Compound; System; Theory; Result
clean (110) surface of GaAs; "reaction PH3(g) → PH2* + H* (dissociative adsorption; PH2 goes to the Al atom and H to the As atom) at two bonded surface atoms (bare Al and bare As), 1.35 nm² surface cell"; r²SCAN+rVV10; "transition-state interatomic distance of the P–Al bond made in the reaction 2.38 Å; transition-state interatomic distance of the H–As bond made in the reaction 1.74 Å; d(P–H) at the TS (bond cleaved) 1.84 Å; lower bound on ν_imag at the transition state 865 cm^-1"
clean (110) surface of AlSb; "reaction PH3(g) → PH2* + H* (dissociative adsorption; PH2 goes to the Al atom and H to the Sb atom) at two bonded surface atoms (bare Al and bare Sb), 1.61 nm² surface cell"; r²SCAN+rVV10; "transition-state interatomic distance of the P–Al bond made in the reaction 2.43 Å; transition-state interatomic distance of the H–Sb bond made in the reaction 2.03 Å; d(P–H) at the TS (bond cleaved) 2.01 Å; lower bound on ν_imag at the transition state 570 cm^-1"